DFT results

beta-Ga2O3 [C2/m], Ca on Ga's site next to Zr on Ga's site, charge 0, on the Ga site with 6 O at 1.94 to 2.07 Å, atom: Zr with 6 O at 1.96 to 2.19 Å, part of the defect by DFT (r2SCAN) => net Bader charge on Zr in the ground state 2.65 e
C interstitial near the nitrided SiO2/4H-SiC interface on the polar faces, 1.2 Å into the amorphous SiO2 from interface 1, the Si face, (0001), of 4H-SiC against nitrided SiO2, bonded to 1 C + 1 H at charge +2, bonded to 1 C + 1 H + 2 Si at charge -2 by DFT (r2SCAN) (remark: one site in one model; the defect moves or rebonds away from this site; the same calculation in HSE06 missed its lab check) => effective correlation energy U (negative for negative-U behavior), charge state 0 2.14 eV, effective correlation energy U (negative for negative-U behavior), charge state -1 -0.04 eV
HfZrO4 [Pc], W on Hf's site next to interstitial H, polar orthorhombic phase, Hf and Zr in alternate (001) planes, charge +1, spin 1, about C1 symmetry, nucleus: W with 7 O at 2.03 to 2.21 Å and 1 H at 2.41 Å, part of the defect and with the most spin by r2SCAN on HSE06 geometries => Voronoi atomic spin population ρ 1.477 electrons
corundum (aluminum oxide), iron in an interstitial position, total magnetic moment 1 μB for q = -1 and 2 μB for q = -2 by hybrid DFT (HSE06) (remark: one charge is never the lowest (negative U); the spin is unsure) => ε(1−/2−) − Ev 7.14 eV, Ec − ε(1−/2−) 0.98 eV
α-cristobalite SiO2(101) surface with 4.9 single silanol groups per nm², Cl atom (in C2H6ClO3Si; bonded to Si) of the adsorbed product of the step O-SiMe2Cl* + O3 → O-SiMeCl(OOOMe)* (earlier: SiMe2Cl2 binds at O-H and loses Cl as HCl), surface coverage 0.61 nm⁻² by r2SCAN ΔSCF on r2SCAN+rVV10 geometries (remark: its lab check passed, but had no case like this; the product may have lower forms) => Cl 2p3/2 BE (vs. E_vac of the adsorbate-free surface, one-point calibration to experiment) 205.58 eV
aqueous-phase oxidation of the Ge-Ge bond of GeH2(OH)-GeH3 (Ge cluster model) by H2O2 + HCl, 3 more explicit waters, c(etchant) = 1 mol/L, etchant preassembled, oxidation in multiple steps by ωB97M-V/C-PCM//B3LYP-D4 (remark: this method missed its lab check; no saddle was found, so a constrained structure stands in for it) => ΔG‡(TS1) vs. separated reactants (Ge–O formation, 25 °C) 33.8 kJ/mol
amorphous mixed oxide of indium, gallium and zinc in the atomic proportions 1:4:1, Ga atom (bonded to 5 O; 3.61 Å from the defect) at interstitial H (charge -1; as H on metal; nearest metals Ga at 1.5 Å, Ga at 2.6 Å, Ga at 2.6 Å, In at 2.9 Å and Zn at 3.2 Å) by HSE06 on r2SCAN geometries (remark: such values missed their lab check; a learned potential made the glass; usually not the lowest form at this charge; includes a lasting rearrangement of the glass) => ⁷¹Ga quadrupolar coupling constant C_Q 16.0 MHz
β-Si3N4(0001) with 6.0 NH2 and 6.0 NH per nm², band of the rock of CH3 bonded to N (the highest in wavenumber of 3 such; 2 modes per cell) at the reacting site after the step N-H* + HfCp(NMe2)3 → N-Hf(C5H5)(NMe2)2* + HNMe2, 1.5 nm² cell by DFT-PBEsol (remark: not checked against measurements; the product may have lower forms) => IR intensity per cell with the field normal to the surface 2.5 km/mol
TS2 for H3O⁺-promoted hydrolytic cleavage of the Si–Ge bond of SiH(GeH3)(OH)–GeH3, a cluster model of SiGe, in water, 3 further explicit waters, etchant at 1 mol/L, direct path with no adduct; at this point: 2 H transfers by ωB97M-V/SMD//B3LYP-D4 => q_IAO(central Si) 1.24 e, leaving-germanium IAO charge -0.17 e
zinc-blende gallium antimonide, complex of antisite gallium on the antimony sublattice and a substitutional tellurium impurity at the antimony site, most stable geometry for each charge state by hybrid DFT (HSE06) (remark: not checked against measurements) => lowest of the three principal elastic dipole components, charge -1, Fermi level pinned to the VBM (positive = lattice dilation) -1.6 eV, middle eigenvalue of the elastic dipole tensor, charge state -1, EF at the valence band maximum (positive for lattice expansion) -1.4 eV, P_max(q = -1, EF = E_VBM), largest eigenvalue of the elastic dipole tensor (positive = expansion) -0.9 eV
amorphous mixed oxide of indium, gallium and zinc in the atomic proportions 10:1:1, O atom (neighbours In at 2.07 Å (which has 5 O), In at 2.12 Å (6 O), In at 2.13 Å (6 O); 2.69 Å from the defect) at interstitial H (charge -1; as H on metal; nearest metals In at 1.8 Å, Ga at 2.3 Å, In at 2.9 Å, In at 2.9 Å and In at 3.7 Å) by HSE06 ΔSCF on r2SCAN geometries (remark: not checked against measurements; a learned potential made the glass; usually not the lowest form at this charge; without the cell's charged background, about 0.2 eV higher per unit of positive charge) => ΔEB(O 1s) with respect to the pristine-film O average -0.42 eV
cyclo[CCHCHCHCHCH](a) → CHCHCHCHCHC(a) step on a RuAl(110) slab with mixed Al–Ru termination by rev-vdW-DF2 (remark: this method missed its lab check) => forward activation barrier from the adsorbed reactant 0.58 eV
bare monoclinic ZrO2(-111), ligand transfer O* + BF3 → O-BF2* + F*, which hands F to a top Zr atom (originally bonded to 6 O), 1.33 nm² cell by r2SCAN+rVV10 => ΔZPE of adsorption before reaction 0.05 eV
clean (110) surface of molybdenum, band of the antisymmetric C-H stretch of CH3 bonded to three Mo (the higher in wavenumber of 2 such; one mode per cell) at the reacting site after the step AlMe3 → AlMe2* + Me*, slab model with a cell area of 1.1 nm² by rev-vdW-DF2 (remark: the product may have lower forms) => bond length averaged over the stretching bonds 1.123 Å
amorphous mixed oxide of indium, gallium and zinc in the atomic proportions 2:1:3, Ga atom (neighbours O at 1.79, 1.84, 1.88 and 1.88 Å; nearest metal Zn at 2.87 Å), quenched, defect-free, sample ID 4 by r2SCAN ΔSCF (remark: not checked against measurements; a learned potential made the glass) => ΔEB(Ga 2p) with respect to the pristine-film Ga average 0.00 eV
boron nitride [F-43m, No. 216], mode I cleavage on (111), interlayer spacing 1.56 Å at the cut, B termination on one face and N on the other by DFT (r2SCAN) (remark: on a k-mesh that may miss the band edges) => calculated Eg (rigid opening δ = 0.15 Å) 4.79 eV, calculated Eg (rigid opening δ = 0.3 Å) 4.22 eV, calculated Eg (rigid opening δ = 0.45 Å) 3.57 eV, calculated Eg (rigid opening δ = 0.5 Å) 3.34 eV, calculated Eg (rigid opening δ = 0.6 Å) 2.90 eV, calculated Eg (rigid opening δ = 0.8 Å) 2.07 eV
first intermediate in the aqueous cleavage of the Ge-Ge bond of Ge(GeH3)(OH)2-GeH3 (a cluster model of germanium) by OH⁻, no further explicit waters, etchant at 1 mol/L, associative path; at this point: adduct by B3LYP-D4/C-PCM => germanium–germanium separation along the bond to the leaving group 2.454 Å
free-standing rs-AlN(100) (bulk space group Fm-3m, thickness of 8 cation layers), 2 adsorbed HF per face in a 2×2 cell (32 Å²) by LDA on r2SCAN+rVV10 geometries (remark: not checked against measurements; it may have no barrier to the lower form; only metastable) => surface energy per unit area (mean of both faces, relative to the crystal and free HF at 0 K) 0.0 J/m^2, energy with respect to bulk wurtzite (P63mc) and gas-phase HF at 0 K 189.8 meV per cation, reaction energy per HF taken up by the bare film (negative if exothermic) -1.717 eV
reaction of SiBr2Cl2 with HCl to form SiBrCl3 and HBr in the gas phase by r2SCAN-D4//ωB97X-D3(BJ) => 298 K reaction enthalpy -7.6 kJ/mol
4H-silicon carbide, complex of a substitutional phosphorus impurity at the silicon site and a substitutional sulfur impurity at the carbon site, most stable geometry for each charge state by hybrid DFT (HSE06) (remark: the pair may not be bound; not checked against measurements) => ε(3+/2+) − Ev 1.30 eV, linear pressure coefficient of ε(+3/+2) − E_VBM 7 meV/GPa, pressure dependence of the (+3/+2) level depth below EC, d(EC − ET)/dP -4 meV/GPa
cubic Y2O3 [Ia-3], Co on Y's site, on the Y site with 6 O neighbours at a mean 2.28 Å, net spin 6 μB at charge +2 and 5 μB at charge +1, in a metastable form at charge +1 by DD-r2SCAN (remark: the same atoms are lower as another defect; the spin is unsure) => mass-weighted structural difference ΔQ = (Σ mi ΔR_i²)^½ between charge states +2 and +1 2.71 amu^½ Å, largest single-atom relaxation between charge states +2 and +1 0.16 Å
initially bare NbN(100), after replacing 10.3 N per nm² by 3 F each, 0.78 nm² cell by r2SCAN+rVV10 (remark: a rebuilt layer, which a real surface needn't reach; from a provisional projection; the slab may be too thin) => initial mean ICOHP of intact Nb–N backbonds, surface Nb later bonded to 1 added F -3.44 eV, ⟨ICOHP⟩ of intact Nb–N backbonds, after modification, surface Nb with 1 added F -3.68 eV
gaseous ZnC11H23NO in the saturated vapor over solid Zn2(C9H18NO)2(Et)2 (C9H18NO has SMILES CC1(C)CCCC(C)(C)N1[O-]), molecular crystal, space group P-1, 1 formula unit per primitive cell, one ordered component of a disordered crystal by rev-vdW-DF2 (remark: this method missed its lab check on differences between like compounds; melting and decomposition are ignored; this method overstates metal-organics' vapor pressures, on average over tenfold; this functional's sublimation energies depend on the pseudopotentials) => mole fraction at the temperature giving a vapor pressure of 1 Torr 0.62
Si dangling bond (back-bonded to one Ge, one O and one Si) with added Cl near the interface between HfO2/SiO2 and Si0.5Ge0.5(001) strained to the Si lattice, 0.4 Å deep in Si0.5Ge0.5 from interface 4, the bottom (001) face of Si0.5Ge0.5 in contact with SiO2 by hybrid DFT (HSE06) (remark: one site in one model; the site was built around H, so may be tight; a lower structure may be missing; not checked against measurements) => final-minus-initial energy of the passivation reaction, exchanging atoms with molecular Cl2, at EF = Ev + Eg/2 of Si0.5Ge0.5 -3.05 eV, passivation ΔE (exothermic negative) for reaction with HCl giving off 1/2 H2, Fermi level at gap center of Si0.5Ge0.5 -2.07 eV